Calculated properties

According to r2SCAN+rVV10, wurtzite GaN with Li on 2.08% of the cation sites and Si on 4.17% of the cation sites (stress-free, one quasi-random Ga45Si2LiN48 cell, single domain) (remark: this method missed its lab check) has a piezoelectric constant d33 of 2.7 pm/V, a piezoelectric constant d31 of -1.4 pm/V, a piezoelectric constant d15 of -3.2 pm/V and a piezoelectric constant d33,f of a clamped film (along c) of 2.02 pm/V.
At the DFT (LDA) level, wurtzite-type Ga₀.₇₅Sc₀.₂₅N with indium substituted on 16.7% of the cation sites (no applied stress, one SQS realization with cell contents Ga₂₈Sc₁₂In₈N₄₈) (remark: not checked against measurements) shows a longitudinal sound speed along c at open circuit of 6.87 km/s.
According to transition-state theory on rev-vdW-DF2//r2SCAN+rVV10, the reaction O-H* + HfCl4 → O-HfCl3* + HCl on hydroxylated m-ZrO₂(1̄11) surface (4.5 bridging OH/nm²) (1.33 nm² supercell, gas pressure 10 Pa) (remark: not checked against measurements; with estimated vibrations) has a Arrhenius activation energy of desorption of the gaseous product (250 °C) of 0.45 eV and a log10 of the rate constant of desorption of the gaseous product in s⁻¹ (250 °C) of 10.9.
According to ωB97M-V//PBE0-D3(BJ), gaseous WBr has a ground-state spin multiplicity of 6.
According to DD-RSH-CAM, the C_{Si} defect in zircon-type hafnium(IV) silicate (remark: this charge state isn't settled) has a distance from the C atom to its nearest neighbour, O (charge -2) of 1.39 Å and a displacement of the C atom from the lattice site (charge -2) of 1.24 Å.
At the DFT-PBEsol level, the band of the symmetric Si-Cl stretch of Cl bonded to Si (one mode per cell) at the reacting site after the step O-H* + Si2Cl6 → O-Si(SiCl3)Cl2* + HCl (SiCl3 = trichlorosilyl) on amorphous SiO₂ with a surface OH density of 4.1 nm⁻² (supercell cross-section 1.5 nm²) (remark: such values missed their lab check in r2SCAN+rVV10; one small patch, and a learned potential made the glass; the product may have lower forms; less sure, as it couples to atoms that were held) shows a harmonic wavenumber of 468 cm-1.
According to optB88-vdW//rev-vdW-DF2, Al(CH₃CH(CH₂)CH₃)2 on Al-terminated Al₃Ta(110) (remark: the same calculation in rev-vdW-DF2 missed its lab check; some starts fell apart, so it may be short-lived) has a formation energy (against Al(s), CH4(g) and H2(g)) of 4.04 eV.
At the RPBE on r2SCAN+rVV10 geometries level, one Ni atom on suspended single-layer 1T-SnS₂ with a closest-spaced pair of V_S, one per face (remark: not checked against measurements) shows a barrier to pass through the sheet from where it lands of 1.49 eV.
At the DFT-r2SCAN level, interstitial cobalt diffusion in trigonal V₂N (divanadium nitride) (P3̄1m) shows a Bader charge of Co (at the transition state) of -0.48 e, a magnetic moment of Co (at the transition state) of 0.0 μB, a relaxation volume (at the transition state) of 11.3 Å³, a shortest Co-V distance (at the transition state) of 1.97 Å and a shortest Co-N distance (at the transition state) of 2.25 Å.
At the DFT (LDA) level, a (100) superlattice of rutile TiO2 and ZrO2 (2 and 2 cation planes in turn, stress-free, space group Pc, the ideal rutile cell's axes, single domain at 0 K and fixed strain) (remark: the same calculation in r2SCAN+rVV10 missed its lab check; the cell is polar, so this may be a frozen ferroelectric's response; undoped rutile TiO2 comes out much too soft) shows a mean static permittivity of 42.9, a static permittivity normal to the layers of 43.1, a static permittivity along a of 43.1, a static permittivity along b of 46.9 and a static permittivity along c of 38.7.
According to r2SCAN with HSE06 band edges, interstitial Mn in alpha-Al2O3 (R-3c) (with the pure elements as reservoirs) (remark: a lower state may be missing; not checked against measurements) has a formation energy with Fermi level in mid gap of 5.35 eV and a most stable charge with Fermi level in mid gap of 2 e.
At the RPBE//r2SCAN+rVV10 level, the reaction BH3(g) → BH2* + H* (dissociative adsorption; BH2 goes to the Sn atom and H to the Ge atom) at the two atoms of one dimer (bare Ge and bare Sn) on bare germanium (001) wafer surface, 2×1 reconstructed (periodic surface cell, 2.56 nm²) (remark: r2SCAN+rVV10 missed its lab check on barriers) shows a transition-state energy (relative to the separated reactants) of -0.40 eV and a reverse barrier of 0.19 eV.